We ran GW (G0W0@PBE) on Ca2ZrSnO6 [P4/mmm] and found that its computed smallest direct gap is 4.391 eV.